{"formula": "L12 VRh3", "xc": "DFT-PBEsol", "near-Fermi-level density of states (DOS, window half-width ≈ 0.4 eV) [states/eV per atom]": 0.736}
{"formula": "Ca2PtSi", "sg": "R3m", "case": "point defect Al_{Pt}, 1 in 7", "xc": "BEEF-vdW", "remark": "doubtful: it includes the strain energy of another functional's geometry", "energy of substitution [eV]": 1.60}
{"formula": "(10-10) Mg2MnNi3 surface", "sg": "P6_3/mmc", "case": "4.2 Å film", "xc": "DFT (r2SCAN)", "theoretical bandgap [eV]": 0.00}
{"formula": "SrTa4O11", "sg": "P6322", "case": "Cr substituting for Ta (site 1 of 2), 1 in 8", "xc": "DFT (r2SCAN)", "energy of substitution [eV]": 5.76}